{"formula": "intermetallic SrAg2Zn(11-20)", "sg": "R3m, #160", "case": "9.1 Å thick", "xc": "MS-B86bl", "electronic DOS in a window of about ±0.2 eV centered on the Fermi energy [states/eV per atom]": 0.400}